DFT results

## orthorhombic SnCd2O4, cobalt dopant on a cadmium site, 1 in every 8 substituted
r2SCAN results
cell spin magnetic moment: 3 μB
largest on-site spin moment: 2.659 μB

## MgNa2H4Se2O10 (P-1), calcium dopant on a sodium site, 1 in every 4 substituted
SCAN+rVV10 results
cell spin magnetic moment: 1 μB
largest on-site spin moment: 0.369 μB

## B20 CoSi (P213), Ag substituting for Si, 6.25% Ag
PBEsol results
remark: doubtful: the moment doesn't fit the electron count, so bands are partly filled on this k-mesh
cell spin magnetic moment: 1.627 μB
largest on-site spin moment: 0.175 μB

## monoclinic Gd2O3, scandium dopant on a gadolinium site (site 1 of 3), dopant: Sc, 8.33%
PBEsol results
cell spin magnetic moment: 77 μB
largest on-site spin moment: 6.856 μB

## tetragonal H6PNO4, germanium dopant on a phosphorus site, 1 in every 4 substituted
vdW-DF-cx results
cell spin magnetic moment: 1 μB

## Al4CdP4Se (R3m), arsenic dopant on a selenium site, 1 in every 4 substituted
PBEsol results
remark: doubtful: the moment doesn't fit the electron count, so bands are partly filled on this k-mesh
cell spin magnetic moment: 0.556 μB
largest on-site spin moment: 0.160 μB

## Al2RuTi (F-43m), neutral titanium-on-ruthenium antisite, periodic cell with 32 atoms
PBEsol results
remark: doubtful: the moment doesn't fit the electron count, so bands are partly filled on this k-mesh
cell spin magnetic moment: 3.407 μB
largest on-site spin moment: 1.151 μB

## Cs3KAg2Sb2 (Pm), Hg substituting for Ag, 1 in 8
SOGGA results
remark: doubtful
cell spin magnetic moment: 0.241 μB
largest on-site spin moment: 0.023 μB

## ZnMoO4 (P2/c), Mg substituting for Mo, 1 in 4
PBEsol results
cell spin magnetic moment: 4 μB
largest on-site spin moment: 0.704 μB

## Pb3Mn3P2TeO14 (P321), Si substituting for P, 1 in 4
r2SCAN results
remark: not the ground state
cell spin magnetic moment: 29 μB
largest on-site spin moment: 4.234 μB

## cubic TaKO3, rhenium dopant on a tantalum site, 1 in every 7 substituted
MS0 results
cell spin magnetic moment: 2 μB
largest on-site spin moment: 1.325 μB

## CoPbO6At (P312), neutral H interstitial, 27-atom cell
TASK results
remark: doubtful: the moment doesn't fit the electron count, so bands are partly filled on this k-mesh
cell spin magnetic moment: 12.48 μB
largest on-site spin moment: 3.082 μB

## α-PbO2-type GeO2, ruthenium dopant on a germanium site, 1 in every 8 substituted
LDA results
cell spin magnetic moment: 2 μB
largest on-site spin moment: 1.318 μB

## trirutile VTa2O6, fluorine dopant on an oxygen site (site 2 of 2), 1 in every 24 substituted
r2SCAN results
remark: not the ground state
cell spin magnetic moment: 11 μB
largest on-site spin moment: 2.236 μB

## MgLa2TiO6 (P21/c), Eu substituting for La, 1 in 8
r2SCAN results
cell spin magnetic moment: 6 μB
largest on-site spin moment: 6.071 μB

## VNbO5 (Pnma), phosphorus dopant on an oxygen site (site 4 of 4), 1 in every 20 substituted
TASK results
cell spin magnetic moment: 1 μB
largest on-site spin moment: 0.399 μB

## wurtzite-derived BeSiN2, gold dopant on a beryllium site, 1 in every 8 substituted
optB86b-vdW results
cell spin magnetic moment: 0.999 μB
largest on-site spin moment: 0.358 μB

## ordered BeS0.5Se0.5 (P-4m2), arsenic dopant on a sulfur site, dopant: As, 25%
PBEsol+D4 results
remark: doubtful
cell spin magnetic moment: 0.000 μB
largest on-site spin moment: 0.000 μB

## ordered In0.5Ga0.5MnO3 (R3), neutral gallium-on-manganese antisite (site 1 of 2), periodic cell with 40 atoms
r²SCAN+rVV10 results
cell spin magnetic moment: 28 μB
largest on-site spin moment: 4.091 μB

## Al6As5Sb (Pm), neutral missing aluminum atom (site 2 of 6), periodic cell with 24 atoms
PBEsol results
remark: doubtful
cell spin magnetic moment: 0.204 μB
largest on-site spin moment: 0.020 μB

## OsRbCsO4 (I-4), barium dopant on a rubidium site, 1 in every 4 substituted
PBEsol results
cell spin magnetic moment: 0.998 μB
largest on-site spin moment: 0.097 μB

## CuSO3 (C2/m), fluorine dopant on an oxygen site (2-fold site), 1 in every 18 substituted
r²SCAN+D4 results
cell spin magnetic moment: 1.059 μB
largest on-site spin moment: 0.602 μB

## Zn3Cd4S6Se (R3m), neutral missing cadmium atom (site 1 of 4), periodic cell with 42 atoms
r²SCAN+D3(BJ) results
remark: doubtful
cell spin magnetic moment: 0.499 μB
largest on-site spin moment: 0.106 μB

## Ru2ScBa3O9 (P-3m1), neutral missing oxygen atom (next to 1 Ru and 1 Sc), periodic cell with 30 atoms
HSE06 results
cell spin magnetic moment: 2 μB
largest on-site spin moment: 1.914 μB

## BiCdKCl6 (P312), neutral fluorine at an interstitial site, periodic cell with 27 atoms
r²SCAN+D3(BJ) results
cell spin magnetic moment: 1 μB
largest on-site spin moment: 0.439 μB

## Cu2ZnSnS4 (I-42m), Rh substituting for Zn, 1 in 4
TM results
remark: doubtful
cell spin magnetic moment: 0.111 μB
largest on-site spin moment: 0.057 μB

## GaCo2AgF8 (Cmmm), cadmium dopant on a silver site, 1 in every 4 substituted
PBEsol results
remark: not the ground state; doubtful: the cell isn't fully relaxed
cell spin magnetic moment: 23 μB
largest on-site spin moment: 2.523 μB

## spinel Ga2ZnO4, sodium dopant on a zinc site, 1 in every 8 substituted
r²SCAN+D3(BJ)-ATM results
cell spin magnetic moment: 0.945 μB
largest on-site spin moment: 0.071 μB

## Cs2TlTiCl6 (Fm-3m), Ru substituting for Ti, 1 in 4
PBEsol results
remark: doubtful
cell spin magnetic moment: 2 μB

## AlFeLa2O6 (C2/m), manganese dopant on an iron site, 1 in every 4 substituted
r²SCAN+rVV10 results
remark: not the ground state
cell spin magnetic moment: 19 μB
largest on-site spin moment: 4.036 μB

## ZnTa2N4 (Fd-3m), neutral Ta vacancy, 28-atom cell
r²SCAN+D3(BJ) results
remark: doubtful: the moment doesn't fit the electron count, so bands are partly filled on this k-mesh
cell spin magnetic moment: 3.209 μB
largest on-site spin moment: 0.530 μB

## Cs3H2Br (P-3m1), neutral native hydrogen interstitial, periodic cell with 24 atoms
rSCAN results
cell spin magnetic moment: 1 μB
largest on-site spin moment: 0.016 μB